Fe4Co in P-3m1, No. 164, substitutional Ni on the Fe site (site 3 of 4), 4.17% Ni
functional: r²SCAN
mean density of states in a window of roughly ±0.4 eV centred on EF: 1.429 states/eV per atom

Ca2Pt7GaP3 in F222, No. 22
functional: HSE06
mean density of states in a window of roughly ±0.4 eV centred on EF: 0.251 states/eV per atom

Ba5Ge2Bi in Fmmm
functional: PBEsol
mean density of states in a window of roughly ±0.4 eV centred on EF: 0.562 states/eV per atom

LaY5As3P3 in Cm, No. 8
functional: WC
mean density of states in a window of roughly ±0.4 eV centred on EF: 0.135 states/eV per atom

Ba3AlSn2O9 in P-3m1, No. 164
functional: MGGAC
mean density of states in a window of roughly ±0.4 eV centred on EF: 0.570 states/eV per atom

Sc3MoN4 in P2/c, No. 13
functional: HSE12
mean density of states in a window of roughly ±0.4 eV centred on EF: 0.106 states/eV per atom

BaIn3Bi2 in C2/m, No. 12
functional: PBEsol
mean density of states in a window of roughly ±0.4 eV centred on EF: 0.406 states/eV per atom

Y3Rh2AuZn3 in P31m, No. 157, neutral missing Rh atom, 27-atom cell
functional: HSE06
mean density of states in a window of roughly ±0.4 eV centred on EF: 0.481 states/eV per atom